Computed values

Within HISS, BaNiSn2 (space group Cmcm) is found to have an electronic DOS in a window of about ±0.2 eV centered on the Fermi energy of 0.413 states/eV per atom.
Within LAK, Ba2TaGeO6 (space group P4/mmm) is found to have an electronic DOS in a window of about ±0.2 eV centered on the Fermi energy of 0.074 states/eV per atom.
Within DFT-PBEsol, a sheet of TaMoS2Se2 (+2% uniaxial strain along a shortest lattice vector) is found to have an electronic DOS in a window of about ±0.2 eV centered on the Fermi energy of 0.538 states/eV per atom, an energy difference ΔE with respect to the unstrained lattice of 4.170 meV atom⁻¹ and a σ_2D (uniaxial, tensile positive) of 2.096 N/m.
Within SCAN+rVV10, Hf3Cr2C2N3 (space group R3m) is found to have an electronic DOS in a window of about ±0.2 eV centered on the Fermi energy of 0.223 states/eV per atom, a spin polarization near the Fermi level of 6.75 % and a maximum atom-resolved spin moment of 2.692 μB.
TaRhCo2 (space group P4/mmm) ((100) in-plane biaxial strain of -3%) was studied in revTPSS, where its electronic DOS in a window of about ±0.2 eV centered on the Fermi energy equals 0.791 states/eV per atom and its average Fermi velocity equals 3.152 10⁵ m/s.
Within DFT (r2SCAN), HfSiCSn (space group Pmm2) (remark: doubtful) is found to have an electronic DOS in a window of about ±0.2 eV centered on the Fermi energy of 0.557 states/eV per atom.
Fe2B3 (space group Cmcm) was studied in LDA+SOC, where its electronic DOS in a window of about ±0.2 eV centered on the Fermi energy equals 0.832 states/eV per atom, its maximum atom-resolved spin moment equals 1.269 μB and its maximum absolute site-resolved orbital moment m_orb equals 0.008 μB.
Within rMS-RPBEl, BaTiSe3 (space group P63/mmc) (+1% uniaxial strain along [0001]) (remark: doubtful) is found to have an electronic DOS in a window of about ±0.2 eV centered on the Fermi energy of 0.256 states/eV per atom.
Ag7In (space group Pmmm) was studied in DFT (r2SCAN), where its electronic DOS in a window of about ±0.2 eV centered on the Fermi energy equals 0.250 states/eV per atom.
Within vdW-DF-cx, HfN (space group P63/mmc) (started as NiAs type) is found to have an electronic DOS in a window of about ±0.2 eV centered on the Fermi energy of 0.352 states/eV per atom and an average Fermi velocity of 5.050 10⁵ m/s.
Within SOGGA, Ba4PtAu (space group C2/m) is found to have an electronic DOS in a window of about ±0.2 eV centered on the Fermi energy of 0.684 states/eV per atom.
Within DFT (r2SCAN), Hg7Ag2 (space group P-31m) is found to have an electronic DOS in a window of about ±0.2 eV centered on the Fermi energy of 0.310 states/eV per atom.